Computed values

1. aqueous [Fe(CH2N5)(H2O)5]⁺, octahedral, quintet, ligand bound by 1 ring N; ligand, in any protonation state: 5-aminotetrazolate: B3LYP-D4/C-PCM with 12 explicit outer waters average distance between Fe and the coordinating ring N of the ligand 2.184 angstrom, d$_{avg}$(Fe–OH₂) 2.172 angstrom, hydrogen-bond number N$_{HB}$ (donor: solute, acceptor: outer waters) 10, number of hydrogen bonds accepted from outer-sphere water molecules 5
2. [Fe(C$_{3}$H$_{4}$N$_{2}$)$_{2}$(H$_{2}$O)$_{4}$]³⁺ complex in water, octahedral, sextet, ligand bound by 2 ring N, protonated at ring N ×2; ligand, in any protonation state: imidazole: B3LYP-D4/C-PCM with 12 explicit outer waters average distance between Fe and the coordinating ring N of the ligand 2.084 angstrom, d$_{avg}$(Fe–OH₂) 2.049 angstrom, hydrogen-bond number N$_{HB}$ (donor: solute, acceptor: outer waters) 9, number of hydrogen bonds accepted from outer-sphere water molecules 1